Formula; Space group; Case; Theory; Remark; Result
InAlGaN3; Cc; -; r²SCAN+D3(BJ); -; "directional harmonic mean hole mass ⟨1/mh*⟩⁻¹ 0.510 m_e; isotropic shear modulus μ (Hill approximation) 96.80 GPa; VRH Young's modulus 247.3 GPa; highest Γ-point phonon frequency of the simulation cell 717.0 1/cm; ΔH_mix relative to InAl2N3 (Cmc21) and InGa2N3 (Cmc21) 1.088 meV atom⁻¹; polycrystalline Poisson's ratio ν (Hill average) 0.277"
monoclinic BaSrTe2O6; No. 6; -; DFT-PBEsol; doubtful; directional harmonic mean hole mass ⟨1/mh*⟩⁻¹ 0.658 m_e
triclinic Si9Ge3N16; No. 1; -; DFT (LDA); doubtful; directional harmonic mean hole mass ⟨1/mh*⟩⁻¹ 1.452 m_e
CuAg3I4; P-43m; -; DFT (r2SCAN); -; directional harmonic mean hole mass ⟨1/mh*⟩⁻¹ 0.492 m_e
rhombohedral MgPbSSe; No. 160; -; DFT-PBE; -; directional harmonic mean hole mass ⟨1/mh*⟩⁻¹ 0.301 m_e
tetragonal Cs2PbGeI6; No. 83; -; TPSS; -; directional harmonic mean hole mass ⟨1/mh*⟩⁻¹ 0.168 m_e
monoclinic WMoS2Te2; No. 8; sheet, 1 layer; DFT (LDA); doubtful; directional harmonic mean hole mass ⟨1/mh*⟩⁻¹ 0.518 m_e
triclinic SnSi3SSe7; No. 1; -; r²SCAN+D3(BJ); -; directional harmonic mean hole mass ⟨1/mh*⟩⁻¹ 1.203 m_e
monoclinic Ge2SSe; No. 11; sheet, 2 layers; DFT (LDA); -; directional harmonic mean hole mass ⟨1/mh*⟩⁻¹ 0.311 m_e
Bi4Sb2S9; -; sheet; DFT (r2SCAN); doubtful; directional harmonic mean hole mass ⟨1/mh*⟩⁻¹ 1.217 m_e
rhombohedral Lu2AlGaO6; No. 146; -; DFT-PBEsol; -; "directional harmonic mean hole mass ⟨1/mh*⟩⁻¹ 2.442 m_e; isotropic shear modulus μ (Hill approximation) 84.84 GPa; VRH Young's modulus 216.7 GPa; highest Γ-point phonon frequency of the simulation cell 690.2 1/cm; ΔH_mix relative to LuAlO3 (R3c) and LuGaO3 (R3c) 8.408 meV atom⁻¹"
Bi2ScAlO6; I4/m; -; DFT-PBEsol; -; directional harmonic mean hole mass ⟨1/mh*⟩⁻¹ 0.949 m_e
SrCa3Zn2W2O12; P1; -; DFT (LDA); -; "directional harmonic mean hole mass ⟨1/mh*⟩⁻¹ 0.805 m_e; ΔH_mix relative to Sr2ZnWO6 (P21/c) and Ca2ZnWO6 (P21/c) 8.606 meV atom⁻¹"
rhombohedral Sc2AlGaO6; No. 146; -; DFT-PBE; doubtful; directional harmonic mean hole mass ⟨1/mh*⟩⁻¹ 1.075 m_e
tetragonal LaScTaNbO8; No. 82; -; DFT-PBE; doubtful; directional harmonic mean hole mass ⟨1/mh*⟩⁻¹ 1.789 m_e
SnGe5Si10; P1; -; SCAN; -; directional harmonic mean hole mass ⟨1/mh*⟩⁻¹ 0.165 m_e